At the r2SCAN+D3(BJ)-ATM level, Zn₄SnSiO₈ (space group I4̄) shows a wavenumber of the lowest-lying optical phonon at the Brillouin zone centre (negative if imaginary) of 79.77 cm⁻¹, a mean electronic dielectric constant ε_∞ of 3.603, a long-wavelength refractive index n_∞ averaged over polarisation directions of 1.898 and an optical anisotropy Δn (n_e − n_o) of -0.002.
According to PBEsol, cubic CsCdCl₃ has a bulk elastic modulus of 36 GPa.